DFT results

According to DFT (PBEsol), InN4Sc2Y (space group Cmmm) has a Voigt–Reuss–Hill shear modulus of 119.0 GPa, a polycrystalline Young's modulus (Hill) of 295.7 GPa, a ν_VRH of 0.242, a longitudinal wave velocity of the polycrystalline aggregate of 7.713 km/s and an aggregate shear-wave velocity VS of 4.499 km/s.

Experiment gives AlNbO4 (C2/m) a static permittivity of 12 (ceramic, at microwave frequency). At the DFT-LDA level, aluminum niobate (space group F-43m) shows a static εr of 3.8.

At the DFT-LDA level, AsGeV6 (space group Pm-3) (remark: doubtful: it includes the strain energy of another functional's geometry) shows a formation enthalpy of -0.46 eV per atom.

At the r2SCAN+SOC level, P4Re2TaW (space group Fmm2) shows a formation enthalpy of -0.40 eV per atom.

At the DFT (r2SCAN) level, CCaSnY2 (space group P4/mmm) shows a ρλ along the c-axis of 91.50 10⁻¹⁶ Ω m².

According to DFT (PBEsol), Al2CuPdZr2 (space group C2/m) (remark: without LO-TO splitting) has a highest-frequency Γ mode without LO–TO splitting of 426 cm^-1.

According to DFT (r2SCAN), tantala (space group Fdd2) (cell parameters taken from V2O5) (remark: without LO-TO splitting) has a highest-frequency Γ mode without LO–TO splitting of 908 cm^-1.

According to PET-MAD-S 1.6+D3(BJ) (machine-learned potential), half-Heusler TiPtGe (space group F-43m) has a mean atomic volume of 17.3 Å3/atom.

At the DFT (r2SCAN) level, CaCd2Mg2 (space group I4/mmm) shows a near-Fermi-level density of states (DOS, window half-width ≈ 0.2 eV) of 0.531 states/eV per atom.

At the DFT-LDA level, GaMgO4Y (space group Imma) shows a calculated bandgap of 2.50 eV.

According to HISS, Au4HfMgZn2 (space group P4/mmm) has a calculated bandgap of 0.00 eV.

According to optB88-vdW, As4Ir4SSe3 (space group R3) has an electron effective mass m* of 0.72 m₀.